Simulation summary

We ran optB88-vdW on ZrNb$_{2}$RuSi$_{4}$ (zirconium niobium ruthenium silicide) [Pm] and found that its density of states within about 0.2 eV of the Fermi level is 0.598 states/eV per atom.

We ran PBEsol on LaPd$_{2}$Si$_{3}$ (lanthanum palladium silicide) [P6/mmm] (remark: doubtful) and found that its density of states within about 0.2 eV of the Fermi level is 0.441 states/eV per atom.

When Zn4P2S [P4/mmm] (on the lattice of Zn4As2S) is calculated with PBEsol (remark: doubtful), the density of states within about 0.2 eV of the Fermi level is 0.330 states/eV per atom.

We ran LDA on A15 trivanadium silicide [Pm$\bar{3}$n] (at 12 GPa) and found that its density of states within about 0.2 eV of the Fermi level is 1.468 states/eV per atom.

We ran PBEsol on Mo$_{4}$TiN$_{5}$ (molybdenum titanium nitride) [R$\bar{3}$m] and found that its density of states within about 0.2 eV of the Fermi level is 0.602 states/eV per atom.

When HfWTa$_{2}$Si$_{4}$ (hafnium tungsten tantalum silicide) [Pm] is calculated with WC, the density of states within about 0.2 eV of the Fermi level is 0.484 states/eV per atom.

When 1T'-tantalum ditelluride [C2/m] is calculated with LDA, the density of states within about 0.2 eV of the Fermi level is 0.371 states/eV per atom.

We ran LDA on Fe$_{4}$PbSi$_{3}$ (iron lead silicide) [R3] (in the Fe$_{4}$GeSi$_{3}$ lattice) and found that its density of states within about 0.2 eV of the Fermi level is 0.958 states/eV per atom.

When InAgSe (indium silver selenide) [P4/mmm] is calculated with PBE (remark: doubtful), the density of states within about 0.2 eV of the Fermi level is 0.483 states/eV per atom and the mean Fermi velocity is 5.475 10⁵ m/s.

We ran LDA on ordered Zr$_{0.5}$Ti$_{0.5}$MoSi$_{2}$ [Pmm2] and found that its density of states within about 0.2 eV of the Fermi level is 0.648 states/eV per atom.

When the Co-Cd compound CoCd [P$\bar{6}$m2] is calculated with SCAN, the density of states within about 0.2 eV of the Fermi level is 0.689 states/eV per atom, the mean Fermi velocity is 4.278 10⁵ m/s, the spin polarisation near the Fermi level is -58.50 % and the largest spin moment on one atom is 1.947 μB.

We ran optB88-vdW on ordered HfSSe$_{0.5}$Te$_{0.5}$ [P3m1] and found that its density of states within about 0.2 eV of the Fermi level is 0.180 states/eV per atom.